Compound & Case & Theory & Remark & Result \\
\hline
La- and H-doped o-Hf0.5Zr0.5O2 (Pca2₁), La on 3.12% of cation sites and H on 1.56% of anion sites & zero stress, single Zr16Hf15LaO63H SQS, single domain, axis 1 ∥ long axis, axis 3 ∥ P (fluorite reference) & HSE06 & not checked against measurements & elastic stiffness C44 93 GPa; elastic stiffness C55 83 GPa; elastic stiffness C66 122 GPa \\
amorphous Ga-Zn oxide (Ga:Zn = 1:1) & O atom (bonded to 3 Ga; 3.40 Å from the defect) at an O vacancy (charge +2; the missing O was bonded to 3 Ga; nearest metals Ga at 1.8 Å, Ga at 2.2 Å, Ga at 2.5 Å, Zn at 2.9 Å and Zn at 3.8 Å) & r2SCAN & such values missed their lab check; a learned potential made the glass; includes a lasting rearrangement of the glass & nuclear quadrupole coupling constant C_Q of ¹⁷O 5.42 MHz; η (EFG) 0.21 \\